Computed values

At the r²SCAN level, a (001)-oriented Ni8Sb surface [I4/mmm] (film thickness 5.4 Å) shows a surface energy of 2.03 J/m2.
At the HSE06 level, a Bi atom occupying a Sn lattice site in a sheet of ordered Sn0.5Ge0.5Se2 (sublattice concentration 1/4) shows a theoretical widest gap in the density of states around E_F of 0.742 eV and a theoretical energy of the lowest unoccupied state relative to the highest occupied state of 0.000 eV.
At the HSEsol level, ordered ZnSe0.6Te0.4 [R3m] shows a theoretical energy band gap of 1.25 eV.
At the MS-PBEl level, a Sb atom occupying a S lattice site in PtRh2S4 [I41/amd] (sublattice concentration 1/16) shows an electronic density of states near the Fermi level (within about 0.4 eV) of 0.484 states/eV per atom.
At the PBEsol level, a (110)-oriented Co2NiAl3 surface [P4/mmm] (film thickness 8.0 Å) shows a surface energy of 2.17 J/m2.
According to PBEsol, a (100)-oriented LiAuS2 surface [C2/m] (film thickness 10.1 Å) (remark: doubtful: two programs disagree under PBEsol) has a theoretical energy band gap of 0.42 eV.
At the PBEsol level, the (110) surface of CsAuTe2Se [C2/c] (11.6 Å film) shows a surface energy of 0.20 J/m2.
According to PBEsol, Zn6GeO8 [Fm-3m] has a bulk modulus of 165 GPa.
According to PBEsol, a neutral Zr vacancy (6-fold site) in Zr3Ge2 [P4/mbm] (30-atom supercell, Zr-rich conditions) has a formation energy of 3.80 eV.
At the HSE06 level, a (110)-oriented MnNiN2 surface [I-42d] (film thickness 7.5 Å) shows an electronic density of states near the Fermi level (within about 0.2 eV) of 0.328 states/eV per atom.
At the PBEsol level, a neutral Ca-on-Mg antisite in Ca2MgAu [P4/mmm] (32-site supercell, all Δμ = 0 relative to the elemental phases) shows a formation energy of 0.32 eV.
According to r²SCAN, Sc12Ir2Te3Se [P-6] has a volume per atom of 21.7 Å3/atom.
According to optPBE-vdW, a (11-20)-oriented YScCu2O4 surface [P-3m1] (film thickness 5.0 Å) (remark: doubtful: it includes the strain energy of another functional's geometry) has a surface energy of 1.18 J/m2.
According to MEAM (force field), Pt2Cu3 [P42/m] (remark: without LO-TO splitting) has a maximum zone-center phonon frequency (no LO-TO splitting) of 196 cm^-1.
According to PBEsol, a neutral Ag vacancy (site 3 of 7) in AuAg14Zn [Amm2] (32-site supercell, all Δμ = 0 relative to the elemental phases) has a formation energy of 0.86 eV.
At the HSE06 level, a (110)-oriented RuCo2Ni2Al5 surface [P4mm] (film thickness 6.2 Å) shows an electronic density of states near the Fermi level (within about 0.2 eV) of 0.293 states/eV per atom, a degree of spin polarisation around E_F of 2.25 % and a highest spin moment of any atom of 1.725 μ_B.
At the HSE06 level, a Cl atom occupying a S lattice site (6-fold site) in La3NOS2 [C2/m] (sublattice concentration 1/8) (remark: doubtful: it includes the strain energy of another functional's geometry) shows an energy of substitution of 0.74 eV.
According to optB88-vdW, ZrAu2Ga [Fm-3m] has an electronic density of states near the Fermi level (within about 0.4 eV) of 0.391 states/eV per atom.
At the PBEsol level, a neutral As vacancy (site 1 of 2) in Ga5As4Sb [I-4m2] (30-atom cell, from the pure elements) shows a formation energy of 3.13 eV.
According to HSE12, a (100)-oriented MgPbSe2 surface [C2/m] (film thickness 4.0 Å) has a theoretical energy band gap of 3.12 eV.
According to MS1, a (11-20)-oriented BaPdCuSi surface [R3m] (film thickness 6.3 Å) (remark: doubtful: it includes the strain energy of another functional's geometry) has a surface energy of 0.85 J/m2.
According to HSE06, a (100)-oriented orthorhombic YVO3 surface (film thickness 8.4 Å) has a highest spin moment of any atom of 1.618 μ_B.
At the PBEsol level, a (010)-oriented Si2CGe surface [C2/m] (film thickness 5.3 Å) shows an electronic density of states near the Fermi level (within about 0.2 eV) of 0.298 states/eV per atom.
At the r²SCAN level, a (100)-oriented Ag3In surface [Pmmn] (film thickness 4.7 Å) shows an electron work function of 4.16 eV.